Relaxed structures from a DFT study of a Si vacancy near the interface of Si2N2O on Si(001)

They can include metastable forms and reference structures, such as a clean host or a free molecule. Learned potentials proposed many of the starting structures, and made any amorphous part.

A periodic cell (H16N100O50Si321, charge +2), relaxed in HSE06:
487
Lattice="11.5491 11.5491 0 -11.5491 11.5491 0 -0.0578 0.2343 28.0609" pbc="T T T"
O -4.211 7.488 0.083
O 7.336 7.49 0.097
N -0.222 0.223 0.17
N -0.221 11.769 0.163
N -8.041 14.87 0.376
N 3.51 14.864 0.378
Si -2.043 3.908 0.735
Si -5.001 11.495 0.68
Si 6.548 11.501 0.679
Si -2.042 15.456 0.726
Si -5.662 7.629 0.862
Si 5.876 7.634 0.861
Si 1.359 7.758 0.906
Si -10.169 11.877 0.897
Si 1.382 11.874 0.89
Si -6.446 15.237 0.946
Si 5.105 15.239 0.946
Si 1.365 19.302 0.908
Si -1.077 7.801 1.018
Si -1.843 11.647 0.978
Si 9.705 11.65 0.983
Si -1.073 19.351 1.017
Si 2.083 4.014 1.146
Si 2.085 15.561 1.144
Si -9.65 9.8 2.04
Si 1.895 9.8 2.041
Si -1.923 5.864 2.106
Si -5.581 9.645 2.101
Si 5.961 9.65 2.097
Si -5.729 13.356 2.136
Si 5.83 13.363 2.139
Si -1.923 17.41 2.098
Si 5.589 5.711 2.198
Si 5.594 17.259 2.201
Si -2.012 2.061 2.264
Si -1.788 9.679 2.262
Si -2.016 13.606 2.257
Si -1.789 21.229 2.26
Si 1.677 2.082 2.421
Si 1.925 5.977 2.369
Si 1.68 13.625 2.413
Si 1.927 17.521 2.371
Si -7.647 9.759 3.379
Si 3.899 9.758 3.378
Si -3.901 5.812 3.471
Si -7.741 13.467 3.503
Si 3.813 13.463 3.494
Si -3.902 17.359 3.462
Si -0.068 5.777 3.611
Si -3.758 9.617 3.579
Si 7.785 9.621 3.572
Si 0.098 9.744 3.622
Si -3.912 13.538 3.611
Si 7.646 13.552 3.62
Si -0.068 17.319 3.606
Si 0.098 21.297 3.619
Si 3.828 5.93 3.699
Si -0.18 13.583 3.745
Si 3.83 17.478 3.699
Si -0.181 2.048 3.757
Si 3.834 3.887 4.887
Si -3.854 3.95 4.941
Si -3.856 7.706 4.931
Si -0.009 7.767 4.928
Si -7.678 7.899 4.92
Si 3.868 7.9 4.92
Si -7.715 11.591 4.895
Si -3.839 11.576 4.927
Si 3.835 11.591 4.89
Si 7.708 11.583 4.919
Si 3.842 15.427 4.876
Si -3.873 15.485 4.921
Si -3.864 19.256 4.917
Si -0.011 19.312 4.917
Si -0.028 0.077 5.016
Si -0.029 11.62 5.019
Si -0.064 3.955 5.066
Si -0.063 15.485 5.052
Si 1.929 3.912 6.294
Si -5.775 7.805 6.307
Si -1.931 7.752 6.318
Si 1.929 7.789 6.282
Si 5.77 7.802 6.303
Si -9.619 11.624 6.301
Si -5.785 11.608 6.265
Si 1.933 11.615 6.299
Si 5.763 11.606 6.259
Si 9.591 11.602 6.339
Si 1.934 15.441 6.276
Si -5.806 15.491 6.272
Si 5.746 15.485 6.268
Si -1.939 19.302 6.295
Si 1.927 19.337 6.272
Si -1.973 3.971 6.39
Si -1.954 11.583 6.352
Si -1.988 15.474 6.35
Si -5.8 5.846 7.647
Si 1.941 5.849 7.646
Si 5.767 13.546 7.622
Si -5.782 13.554 7.622
Si 1.943 17.375 7.61
Si 1.92 2.005 7.654
Si 5.73 5.856 7.659
Si -9.647 9.701 7.657
Si -5.779 9.723 7.675
Si -1.956 9.668 7.713
Si 1.911 9.701 7.666
Si 5.776 9.722 7.667
Si 9.59 9.68 7.684
Si -1.963 13.525 7.687
Si 1.924 13.535 7.658
Si 9.59 13.553 7.677
Si -1.955 17.387 7.681
Si -1.911 5.886 7.765
Si -0.014 2.018 9.007
Si -3.885 5.841 9.045
Si 3.813 5.841 9.05
Si -7.718 9.719 9.019
Si 0.009 9.677 9.049
Si 3.841 9.696 9.021
Si -3.886 13.54 9.034
Si -7.707 13.582 8.989
Si 0 13.557 9.02
Si 3.837 13.584 9.003
Si 7.663 13.554 9.021
Si -3.887 17.372 9.017
Si 0.013 17.36 8.975
Si 3.827 17.372 9.008
Si -0.012 21.247 9.024
Si 0.076 5.889 9.102
Si -3.881 9.715 9.07
Si 7.673 9.717 9.051
Si -3.855 19.299 10.336
Si 0.021 19.275 10.323
Si 3.832 19.304 10.325
Si -0.019 0.104 10.367
Si 0.004 3.921 10.418
Si -3.877 7.767 10.38
Si 3.858 7.781 10.395
Si -0.049 11.604 10.402
Si 3.875 11.643 10.378
Si -7.725 11.687 10.353
Si -3.887 11.651 10.434
Si 7.669 11.661 10.405
Si -3.887 15.448 10.411
Si -7.729 15.461 10.417
Si -0.015 15.461 10.398
Si 3.827 15.462 10.42
Si 7.666 15.451 10.417
Si 0.15 7.839 10.521
Si 1.919 11.928 11.621
Si -1.915 19.271 11.636
Si -5.828 7.735 11.703
Si -1.898 7.729 11.671
Si 5.794 7.707 11.684
Si 9.612 11.648 11.73
Si -9.641 11.721 11.72
Si 1.927 19.305 11.693
Si -1.937 3.884 11.768
Si 1.905 3.917 11.817
Si -1.945 11.645 11.794
Si -5.848 11.694 11.762
Si 5.751 11.668 11.789
Si -5.815 15.434 11.785
Si -1.943 15.447 11.763
Si 5.739 15.436 11.797
Si 1.89 15.459 11.786
Si 2.134 7.972 11.988
Si -1.977 21.194 12.945
Si 1.848 21.294 12.947
Si -2.078 9.623 12.989
Si 5.635 9.643 12.955
Si -5.989 9.696 12.953
Si -1.98 5.849 13.064
Si 1.983 5.897 13.136
Si -5.787 17.361 13.112
Si -1.974 17.408 13.063
Si 1.92 17.419 13.127
Si 5.736 17.38 13.109
Si -1.92 13.548 13.189
Si 9.651 13.522 13.181
Si -5.85 13.57 13.244
Si -9.662 13.552 13.263
Si 1.876 13.571 13.306
Si 5.719 13.559 13.251
Si 3.526 9.493 14.007
Si 7.608 9.543 14.208
Si -4.056 9.585 14.175
Si -7.859 9.693 14.349
Si -0.052 21.36 14.274
Si -0.034 5.87 14.356
Si -0.061 17.532 14.394
Si 3.88 5.748 14.53
Si -3.884 5.804 14.459
Si -3.852 13.521 14.521
Si 7.727 13.497 14.526
Si -3.87 17.325 14.473
Si 3.85 17.338 14.512
Si -0.034 1.996 14.687
Si -7.769 13.519 14.706
Si 3.787 13.502 14.696
Si -0.066 13.597 14.69
Si -0.735 9.671 14.895
Si 3.782 7.792 15.641
Si -3.931 11.405 15.567
Si 7.626 11.372 15.591
Si -4.046 7.797 15.691
Si 0.136 7.772 15.706
Si 3.657 11.296 15.7
Si -3.954 19.301 15.727
Si 3.745 19.346 15.722
Si -0.035 19.54 15.668
Si -3.745 3.921 15.878
Si 0.049 4.118 15.856
Si -7.778 11.434 15.914
Si -3.739 15.45 15.919
Si -0.007 15.74 15.865
Si -0.127 23.017 15.942
Si -0.159 11.596 16.077
Si -7.725 15.512 16.095
Si 3.803 15.532 16.083
Si -2.105 8.605 16.697
Si 5.751 10.686 16.806
Si -5.723 10.722 16.909
Si -2.006 19.786 16.91
Si 5.644 8.19 17.022
Si 1.96 7.83 17.135
Si -5.94 8.202 17.067
Si 1.834 19.408 17.09
Si -1.804 4.529 17.217
Si 9.347 11.13 17.162
Si -2.233 11.314 17.173
Si -5.655 15.216 17.246
Si 5.897 15.22 17.22
Si 1.841 4.614 17.34
Si -9.737 11.094 17.274
Si 1.82 11.078 17.253
Si -1.825 15.987 17.329
Si 1.798 16.186 17.331
N 1.759 6.275 18.042
N 1.913 9.424 17.982
N 9.089 9.603 18.043
N -2.472 9.757 18.024
O 9.298 12.579 17.982
O -2.422 12.732 17.989
N 1.678 17.842 18.026
N 1.897 20.985 17.984
Si -1.655 6.747 18.244
N 6.082 13.742 18.237
N -5.483 13.766 18.297
H -1.49 14.949 18.322
H -1.58 3.641 18.375
O -6.215 7.25 18.409
O 5.267 7.267 18.373
O 1.495 3.49 18.494
O 1.499 15.03 18.472
Si -1.786 18.147 18.461
N -9.624 12.198 18.616
N 1.981 12.198 18.573
N 6.316 16.238 18.613
N -5.275 16.26 18.624
Si 6.131 12.04 18.687
N -3.191 7.305 18.83
Si -5.409 12.07 18.752
N -3.3 18.714 19.076
Si 1.718 2.194 19.435
Si 5.454 5.995 19.404
Si -3.236 8.936 19.424
Si 1.738 13.746 19.418
Si 5.505 17.519 19.418
H -3.579 6.682 19.535
N -0.491 7.121 19.504
Si 8.296 8.856 19.473
Si 8.843 12.998 19.471
Si -2.758 13.085 19.519
Si 6.644 14.8 19.492
Si -4.944 14.851 19.54
N -6.697 11.216 19.613
N 4.86 11.198 19.579
N -0.533 18.588 19.639
Si 1.133 6.562 19.669
Si 1.665 9.459 19.695
Si -8.242 11.885 19.724
Si 3.33 11.888 19.707
Si 1.11 18.096 19.686
Si 1.654 20.991 19.692
N 7.485 12.014 19.833
O -4.73 9.411 19.894
O 6.809 9.388 19.915
N -4.073 12.06 19.898
N 8.243 14.553 19.948
H -3.67 18.23 19.887
N 4.065 5.146 19.987
O 0.091 9.683 20.034
N -8.19 13.593 19.976
N 3.376 13.593 19.966
N -3.348 14.627 20.015
N 4.122 16.68 20.004
O 0.079 21.192 20.03
N 2.111 7.912 20.335
N 2.107 19.446 20.337
O 10.112 12.705 20.431
O -1.447 12.758 20.409
N -9.024 10.611 20.612
N 2.532 10.633 20.606
Si -0.704 8.415 20.676
Si -6.031 10.012 20.749
Si 5.513 10.013 20.744
Si -7.467 14.973 20.662
Si 4.123 14.956 20.665
Si -0.707 19.943 20.721
N 1.294 5.335 20.793
O -5.219 6.494 20.773
O 6.232 6.49 20.8
O 5.713 14.655 20.826
N 1.345 16.847 20.774
N 0.787 2.49 20.93
N -2.327 8.792 20.887
N 0.805 14.031 20.923
O -5.877 14.709 20.869
N -2.325 20.34 20.932
Si 2.964 5.482 21.244
Si 2.998 17.017 21.239
N -6.807 8.575 21.411
N 4.723 8.598 21.432
Si -0.719 2.05 21.584
Si -4.062 11.888 21.607
Si 7.489 11.879 21.564
Si -0.713 13.622 21.578
Si -3.126 14.828 21.731
Si 8.428 14.803 21.666
O -1.513 3.482 21.773
Si 1.303 3.905 21.787
Si 3.079 8.134 21.809
O -1.511 15.046 21.791
Si 1.343 15.437 21.787
Si 3.088 19.674 21.799
N 3.017 3.888 21.866
N 3.059 15.422 21.871
N -5.523 11.124 22.001
N 6.018 11.146 21.973
H -3.863 4.427 22.105
Si -5.617 7.437 22.074
Si 5.896 7.448 22.101
O -0.065 8.128 22.139
H -3.859 15.985 22.219
O -0.039 19.725 22.185
Si -9.127 10.765 22.289
Si 2.425 10.783 22.284
N -2.828 10.976 22.321
N 8.698 10.97 22.326
N 3.058 6.586 22.514
Si -2.855 9.292 22.451
Si 8.678 9.288 22.476
N -3.509 13.313 22.499
N 8.036 13.307 22.46
N 3.064 18.127 22.506
N -4.366 8.47 22.709
N 7.162 8.469 22.73
O -7.937 11.716 22.727
O 3.618 11.718 22.741
O -10.472 11.422 22.837
O 1.083 11.441 22.833
N -8.949 9.244 22.986
N 2.568 9.257 22.977
N -0.805 1.406 23.201
Si -6.422 11.865 23.232
Si 5.14 11.878 23.224
N -0.796 12.966 23.195
N 0.785 4.249 23.439
N -6.157 6.378 23.437
Si -2.401 12.258 23.402
Si 9.128 12.256 23.395
N -6.391 13.576 23.39
N 5.163 13.589 23.383
H -5.514 14.075 23.435
H 6.039 14.089 23.422
N 0.798 15.804 23.428
N 5.379 6.385 23.464
H -4.752 8.812 23.587
H 6.786 8.795 23.62
Si -0.46 8.048 23.719
Si -0.46 19.619 23.748
Si 0.806 1.079 23.886
O -3.604 6.047 23.858
N -1.03 6.483 23.95
N -1.804 9.126 23.881
Si 0.814 12.647 23.882
O -3.607 17.612 23.88
N -1.822 20.677 23.908
Si 3.771 5.969 23.99
N -9.36 13.674 23.961
N 2.193 13.691 23.957
Si 3.782 17.525 23.98
N -1.026 18.047 23.958
Si -7.688 14.148 24.306
Si 3.864 14.159 24.301
N 3.484 4.311 24.43
Si -0.246 5.088 24.434
N 3.492 15.871 24.436
Si -0.241 16.642 24.417
Si -5.023 5.977 24.606
Si 2.171 9.345 24.636
Si -5.028 17.527 24.623
Si 2.191 20.893 24.643
Si 1.88 3.679 24.673
Si 1.885 15.248 24.681
Si -2.354 5.929 24.832
N 0.871 8.187 24.816
N -6.145 11.354 24.829
N 5.42 11.364 24.82
Si -2.348 17.49 24.843
N 0.874 19.754 24.841
H -9.783 10.682 24.927
H 1.725 10.672 24.94
N -3.014 11.567 24.897
N 8.524 11.577 24.901
N -1.685 4.346 25.034
N -1.68 15.903 25.027
H -6.35 10.415 25.141
H 5.217 10.424 25.128
Si -2.327 10.032 25.259
Si 9.203 10.041 25.276
O -5.004 16.037 25.259
O 6.55 16.045 25.262
N 3.203 6.784 25.406
O -10.993 12.253 25.445
O 0.562 12.27 25.44
N 3.213 18.348 25.392
O -5.12 7.146 25.743
O 3.432 9.295 25.729
O 6.426 7.136 25.768
O -8.112 9.301 25.754
N 0.703 17.049 25.848
N 0.682 5.509 25.866
Si 1.506 6.971 25.863
Si 1.516 18.52 25.861
N -7.424 13.627 25.973
N 4.127 13.628 25.967
O -3.446 9.186 26.091
O 8.081 9.195 26.104
Si -6.129 12.53 26.074
Si 5.426 12.537 26.069
N -4.68 13.505 26.14
N 6.871 13.516 26.142
O -2.656 6.673 26.242
N 1.638 3.233 26.342
O -1.124 10.487 26.263
N -1.753 13.285 26.325
N 9.797 13.288 26.333
N 1.644 14.779 26.344
O -2.649 18.234 26.255
O -1.145 22.041 26.283
Si -3.287 12.527 26.366
Si 8.261 12.536 26.37
Si -1.787 3.431 26.464
Si -0.57 12.023 26.535
Si 10.974 12.023 26.544
Si -1.784 14.979 26.454
Si -3.857 7.713 26.589
Si 3.533 7.947 26.647
Si -4.666 15.169 26.613
Si 6.883 15.178 26.617
Si -3.858 19.265 26.603
Si 3.541 19.491 26.652
Si -8.606 13.979 27.154
Si 2.948 13.974 27.152
Si 0.803 4.41 27.261
Si 0.807 15.958 27.257
N -3.172 3.877 27.389
N 1.968 7.669 27.382
N -3.17 15.423 27.378
N 1.98 19.197 27.388
O -6.096 11.679 27.472
O 5.454 11.688 27.469
O -5.749 15.758 27.614
O 5.795 15.768 27.612
N -0.756 3.984 27.708
O -6.853 8.008 27.745
O 4.687 8.019 27.741
H -1.547 8.163 27.669
N -0.754 15.535 27.698
H -1.541 19.715 27.669
O -9.144 12.564 27.801
O 2.41 12.556 27.795
N -3.404 11.84 28.006
N 8.144 11.847 28.01

A periodic cell (H16N100O50Si321, charge +1, net moment 1 μB), relaxed in HSE06:
487
Lattice="11.5491 11.5491 0 -11.5491 11.5491 0 -0.0578 0.2343 28.0609" pbc="T T T"
O -4.209 7.484 0.091
O 7.336 7.488 0.096
N -0.223 11.767 0.166
N 11.324 11.771 0.17
N -8.044 14.864 0.374
N 3.505 14.864 0.38
Si -2.046 3.903 0.734
Si -5.005 11.49 0.672
Si 6.541 11.493 0.678
Si -2.044 15.453 0.733
Si -5.665 7.624 0.866
Si 5.878 7.626 0.865
Si 1.354 7.749 0.912
Si -10.171 11.872 0.895
Si 1.379 11.871 0.895
Si -6.449 15.232 0.947
Si 1.361 19.298 0.915
Si -1.085 7.79 1.028
Si -1.846 11.641 0.98
Si 9.701 11.643 0.984
Si 5.099 15.232 0.951
Si -1.077 19.342 1.026
Si 2.08 4.007 1.146
Si 2.079 15.556 1.151
Si -9.659 9.795 2.045
Si 1.888 9.794 2.045
Si -1.935 5.849 2.116
Si -5.589 9.641 2.098
Si 5.955 9.643 2.1
Si -5.734 13.346 2.129
Si 5.813 13.348 2.137
Si -1.928 17.403 2.112
Si 5.586 5.703 2.201
Si 5.584 17.252 2.205
Si -2.024 2.051 2.264
Si -1.796 9.672 2.264
Si -2.016 13.598 2.259
Si -1.798 21.222 2.266
Si 1.671 2.073 2.418
Si 1.916 5.967 2.372
Si 1.673 13.619 2.42
Si 1.919 17.514 2.379
Si -7.654 9.747 3.381
Si 3.891 9.75 3.385
Si -3.92 5.788 3.484
Si 3.801 13.45 3.504
Si -7.746 13.452 3.494
Si -3.91 17.349 3.473
Si -0.076 5.762 3.615
Si -3.768 9.606 3.578
Si 7.774 9.61 3.58
Si 0.089 9.737 3.627
Si -3.917 13.525 3.604
Si 7.626 13.527 3.615
Si -0.073 17.307 3.62
Si 0.089 21.285 3.626
Si 3.82 5.922 3.699
Si 3.822 17.463 3.708
Si -0.189 2.03 3.752
Si -0.186 13.576 3.755
Si -3.873 7.693 4.928
Si -0.022 7.755 4.928
Si -7.69 7.887 4.923
Si 3.855 7.89 4.925
Si -7.726 11.58 4.892
Si -3.85 11.567 4.923
Si 3.818 11.579 4.903
Si 7.685 11.569 4.931
Si -7.722 15.42 4.872
Si 3.826 15.411 4.891
Si -3.87 15.466 4.919
Si 7.646 15.458 4.947
Si -3.88 19.249 4.931
Si -0.022 19.303 4.927
Si -0.037 11.61 5.027
Si 11.507 11.613 5.022
Si -0.078 3.933 5.063
Si -0.067 15.474 5.071
Si 1.924 3.881 6.28
Si -1.949 7.74 6.312
Si -5.79 7.784 6.31
Si 1.916 7.777 6.285
Si 5.75 7.799 6.32
Si -9.628 11.607 6.303
Si -5.796 11.595 6.259
Si -1.969 11.579 6.35
Si 1.919 11.604 6.318
Si 5.74 11.596 6.281
Si 9.572 11.583 6.344
Si 1.93 15.419 6.301
Si 5.708 15.438 6.31
Si -5.811 15.472 6.251
Si -1.953 19.288 6.306
Si 1.918 19.322 6.281
Si -2.01 3.925 6.358
Si -1.996 15.457 6.365
Si 1.935 5.816 7.619
Si 5.733 5.828 7.639
Si -5.796 13.546 7.608
Si 1.938 17.362 7.624
Si -1.96 5.836 7.709
Si -5.797 9.708 7.669
Si -1.975 9.664 7.704
Si 1.886 9.684 7.68
Si 5.736 9.72 7.696
Si 9.567 9.665 7.695
Si -9.636 13.532 7.659
Si -1.955 13.511 7.705
Si 1.914 13.517 7.691
Si 5.694 13.498 7.698
Si 9.565 13.53 7.679
Si -1.962 17.376 7.697
Si 5.728 17.373 7.656
Si 1.89 21.235 7.663
Si -0.031 1.986 9.002
Si -3.9 5.828 9.04
Si 0.02 5.795 9.003
Si 3.82 5.788 9.014
Si -7.728 9.696 9.026
Si -3.902 13.549 9.013
Si 7.637 13.544 9.03
Si -7.707 13.552 8.994
Si 0.009 17.336 8.989
Si 3.817 17.341 9.032
Si -3.902 17.372 9.027
Si -0.028 21.229 9.028
Si -3.901 9.714 9.058
Si -0.024 9.681 9.051
Si 3.798 9.699 9.068
Si 7.644 9.716 9.063
Si -0.001 13.511 9.056
Si 3.76 13.464 9.133
Si 3.84 7.728 10.334
Si 0.011 19.259 10.326
Si 3.828 19.287 10.342
Si -0.011 3.886 10.403
Si 0.03 7.725 10.357
Si -3.898 7.765 10.366
Si -0.031 11.594 10.449
Si 11.51 11.63 10.371
Si -7.73 11.658 10.368
Si -3.928 11.666 10.4
Si 7.627 11.66 10.418
Si -7.735 15.432 10.415
Si -3.89 15.444 10.412
Si -0.01 15.438 10.411
Si 3.8 15.425 10.444
Si 7.654 15.446 10.423
Si -3.894 19.304 10.355
Si 3.667 11.532 10.586
Si -1.922 7.743 11.642
Si -1.93 19.27 11.634
Si -5.82 7.727 11.713
Si 1.966 7.691 11.704
Si 5.735 7.698 11.703
Si -9.652 11.696 11.724
Si -1.986 11.674 11.72
Si 9.587 11.652 11.735
Si 1.92 19.287 11.701
Si -1.942 3.895 11.766
Si 1.893 3.863 11.805
Si -5.842 11.675 11.776
Si 5.687 11.684 11.793
Si -5.818 15.421 11.784
Si -1.944 15.444 11.765
Si 1.882 15.422 11.83
Si 5.727 15.432 11.802
Si 1.68 11.465 12.132
Si -1.84 9.689 12.928
Si 5.705 9.669 12.948
Si -1.923 21.196 12.941
Si -9.632 9.727 12.953
Si -5.817 9.679 12.989
Si 1.932 5.832 13.11
Si -1.963 5.871 13.052
Si -5.792 17.35 13.113
Si -1.97 17.41 13.059
Si 1.92 17.403 13.128
Si 5.75 17.372 13.119
Si -1.903 1.984 13.18
Si -1.902 13.544 13.183
Si -9.666 13.525 13.263
Si 1.838 13.54 13.315
Si -5.84 13.561 13.252
Si 5.707 13.567 13.27
Si 0.264 10.062 14.018
Si 7.675 9.535 14.226
Si -3.813 9.567 14.199
Si -7.754 9.697 14.339
Si 0.005 21.387 14.281
Si -0.036 6.042 14.366
Si 3.913 9.689 14.434
Si -0.058 17.561 14.393
Si -3.861 5.8 14.459
Si 3.859 5.766 14.492
Si -3.828 13.509 14.518
Si 7.724 13.505 14.53
Si -3.867 17.322 14.465
Si 3.855 17.359 14.511
Si -0.039 2.059 14.683
Si -7.766 13.529 14.706
Si 3.77 13.573 14.709
Si -0.06 13.655 14.725
Si 0.096 8.156 15.486
Si -3.898 11.393 15.577
Si 7.646 11.377 15.59
Si -3.903 7.778 15.718
Si 3.773 7.756 15.712
Si -3.935 19.29 15.731
Si 3.791 19.359 15.725
Si -0.014 19.564 15.669
Si 0.005 4.228 15.829
Si -3.733 3.916 15.892
Si -7.752 11.438 15.907
Si -0.097 11.531 15.877
Si 3.735 11.487 15.899
Si -3.736 15.448 15.905
Si -0.015 15.784 15.873
Si -0.111 23.059 15.937
Si 3.805 3.994 16.086
Si 3.806 15.573 16.095
Si -1.902 8.314 16.818
Si -5.698 10.694 16.887
Si 5.818 10.68 16.855
Si -1.985 19.785 16.915
Si -5.864 8.18 17.046
Si 5.664 8.165 17.046
Si 1.847 7.891 17.062
Si -2.177 11.169 17.124
Si 1.863 19.426 17.088
Si 9.366 11.13 17.162
Si -5.656 15.219 17.227
Si 5.899 15.23 17.221
Si -1.812 4.468 17.284
Si 1.796 4.654 17.311
Si -9.72 11.11 17.261
Si 1.79 11.121 17.27
Si -1.832 15.996 17.33
Si 1.797 16.209 17.334
N 1.668 6.328 17.995
N 1.892 9.46 17.971
N -2.394 9.639 17.996
N 9.102 9.604 18.042
O -2.232 12.583 17.99
O 9.294 12.566 17.994
N 1.692 17.867 18.032
N 1.906 21.003 17.981
N 6.088 13.748 18.243
H -1.497 3.426 18.28
N -5.458 13.748 18.256
H -1.49 14.927 18.287
Si -1.714 6.648 18.381
O -6.197 7.257 18.403
O 5.316 7.259 18.404
O 1.498 3.509 18.469
O 1.497 15.057 18.482
Si -1.781 18.148 18.472
N -9.607 12.215 18.602
N 1.929 12.217 18.611
N -5.244 16.243 18.618
N 6.316 16.24 18.618
Si -5.384 12.052 18.717
Si 6.145 12.057 18.713
N -3.242 7.223 18.97
N -3.291 18.726 19.085
Si 1.734 2.216 19.411
Si 5.497 5.977 19.415
Si -3.218 8.895 19.425
Si 1.729 13.77 19.426
Si 5.514 17.528 19.414
Si 8.304 8.868 19.474
Si -2.687 13.022 19.475
Si 8.851 13.009 19.478
Si -4.905 14.815 19.502
Si 6.647 14.809 19.496
N -0.512 7.067 19.613
N -6.681 11.221 19.592
N 4.857 11.218 19.585
N -0.526 18.601 19.645
Si 1.126 6.569 19.667
Si 1.668 9.461 19.686
Si -8.224 11.899 19.707
Si 3.317 11.901 19.711
Si 1.12 18.116 19.687
Si 1.664 21.011 19.688
H -3.62 6.701 19.754
O -4.711 9.409 19.888
O 6.817 9.406 19.914
N -4.036 12.037 19.857
N 7.492 12.032 19.855
H -3.656 18.247 19.902
N 4.103 5.138 19.984
O 0.097 9.664 20.038
N -8.174 13.609 19.955
N 3.374 13.609 19.959
N -3.303 14.574 19.959
N 8.248 14.566 19.953
N 4.122 16.69 19.995
O 0.088 21.208 20.033
N 2.122 7.914 20.325
N 2.114 19.466 20.338
O -1.417 12.734 20.435
O 10.122 12.717 20.435
N -9.013 10.632 20.605
N 2.538 10.631 20.608
Si -0.696 8.407 20.706
Si -6.014 10.019 20.731
Si 5.515 10.023 20.744
Si -7.432 14.97 20.654
Si 4.124 14.97 20.657
Si -0.698 19.957 20.721
N 1.342 5.322 20.767
O -5.245 6.487 20.799
O 6.26 6.484 20.816
O -5.841 14.678 20.836
O 5.714 14.664 20.829
N 1.351 16.868 20.779
N 0.807 2.498 20.921
N -2.314 8.808 20.904
N 0.812 14.051 20.936
N -2.316 20.356 20.934
Si 2.998 5.48 21.234
Si 3.008 17.031 21.237
N -6.8 8.593 21.411
N 4.734 8.601 21.428
Si -0.701 2.066 21.58
Si -4.042 11.893 21.577
Si 7.493 11.892 21.579
Si -0.7 13.627 21.588
Si -3.11 3.264 21.669
Si -3.112 14.816 21.675
O -1.501 3.492 21.773
Si 1.338 3.907 21.778
Si 3.084 8.138 21.8
O -1.503 15.051 21.779
Si 1.349 15.458 21.791
Si 3.096 19.69 21.797
N 3.055 3.886 21.866
N 3.066 15.437 21.872
N -5.51 11.145 21.974
N 6.022 11.152 21.978
H -3.851 4.438 22.109
Si -5.623 7.449 22.086
Si 5.906 7.454 22.102
H -3.855 15.987 22.12
O -0.041 8.166 22.173
O -0.034 19.737 22.188
Si -9.114 10.782 22.282
Si 2.425 10.782 22.285
N -2.826 10.984 22.325
N 8.704 10.982 22.334
N 3.07 6.588 22.504
Si -2.854 9.3 22.456
Si 8.684 9.299 22.477
N -3.501 13.321 22.475
N 8.043 13.32 22.471
N 3.076 18.141 22.505
N -4.365 8.476 22.719
N 7.17 8.477 22.733
O -7.923 11.733 22.719
O 3.615 11.724 22.739
O -10.46 11.434 22.836
O 1.084 11.444 22.835
N -8.942 9.261 22.984
N 2.581 9.256 22.98
N -0.794 1.418 23.199
Si -6.404 11.88 23.214
Si 5.136 11.881 23.225
N -0.793 12.978 23.206
N 0.8 4.262 23.427
Si -2.404 12.27 23.399
Si 9.139 12.269 23.399
N -6.38 13.591 23.387
N 5.165 13.592 23.389
H -5.507 14.095 23.423
H 6.04 14.093 23.418
N 0.804 15.819 23.434
N -6.157 6.391 23.453
N 5.384 6.392 23.465
H -4.743 8.809 23.605
H 6.792 8.807 23.62
Si -0.459 8.065 23.738
Si -0.456 19.625 23.749
Si 0.813 1.089 23.885
O -3.603 6.048 23.868
N -1.813 9.131 23.895
Si 0.816 12.648 23.888
O -3.604 17.603 23.873
N -1.818 20.683 23.91
Si 3.775 5.977 23.986
N -1.026 6.494 23.953
N -9.356 13.685 23.959
N 2.194 13.695 23.961
Si 3.782 17.533 23.983
N -1.024 18.052 23.959
Si -7.684 14.156 24.301
Si 3.866 14.164 24.305
N 3.49 4.32 24.435
Si -0.239 5.094 24.421
N 3.494 15.876 24.44
Si -0.236 16.651 24.425
Si -5.022 5.981 24.615
Si 2.18 9.348 24.639
Si -5.023 17.53 24.621
Si 2.195 20.901 24.64
Si 1.885 3.692 24.674
Si 1.887 15.251 24.682
Si -2.347 5.936 24.835
N 0.871 8.201 24.835
N -6.132 11.363 24.811
N 5.415 11.365 24.82
Si -2.346 17.491 24.838
N 0.879 19.76 24.84
H -9.784 10.688 24.932
H 1.746 10.681 24.933
N -3.017 11.578 24.898
N 8.53 11.582 24.902
N -1.677 4.351 25.029
N -1.675 15.907 25.031
H -6.332 10.421 25.118
H 5.207 10.425 25.129
Si -2.336 10.042 25.265
Si 9.207 10.046 25.276
O -5.003 16.044 25.264
O 6.544 16.047 25.266
N 3.203 6.795 25.4
O -10.992 12.26 25.444
O 0.564 12.267 25.446
N 3.21 18.352 25.397
O 3.432 9.3 25.744
O -5.115 7.146 25.755
O 6.432 7.143 25.763
O -8.109 9.305 25.752
N 0.691 5.506 25.858
Si 1.508 6.973 25.865
N 0.698 17.06 25.86
Si 1.515 18.528 25.866
N -7.424 13.625 25.968
N 4.125 13.63 25.971
O -3.453 9.195 26.102
O 8.087 9.199 26.109
Si -6.125 12.532 26.064
Si 5.423 12.537 26.07
N -4.679 13.511 26.142
N 6.868 13.515 26.145
O -2.648 6.682 26.246
O -2.649 18.236 26.25
N 1.638 3.232 26.34
O -1.132 10.494 26.269
N -1.751 13.291 26.33
N 9.796 13.292 26.335
N 1.64 14.786 26.345
O -1.14 22.044 26.282
Si -3.287 12.534 26.369
Si 8.26 12.537 26.373
Si -1.785 3.436 26.46
Si -0.571 12.027 26.539
Si 10.975 12.028 26.543
Si -1.783 14.985 26.458
Si -3.852 7.718 26.598
Si -4.667 15.174 26.616
Si 6.881 15.177 26.619
Si -3.855 19.269 26.604
Si 3.533 7.946 26.652
Si 3.54 19.497 26.655
Si -8.607 13.973 27.15
Si 2.943 13.976 27.154
Si 0.804 4.409 27.259
Si 0.805 15.963 27.263
N -3.172 3.881 27.383
N 1.971 7.658 27.389
N -3.171 15.427 27.382
N 1.979 19.206 27.393
O -6.093 11.672 27.458
O 5.451 11.68 27.465
O -5.753 15.76 27.616
O 5.795 15.76 27.62
N -0.757 3.989 27.706
O -6.851 8.007 27.744
O 4.691 8.009 27.742
H -1.553 8.154 27.678
N -0.756 15.54 27.704
H -1.545 19.704 27.677
O -9.147 12.557 27.796
O 2.403 12.558 27.797
N -3.405 11.84 28.005
N 8.14 11.843 28.009
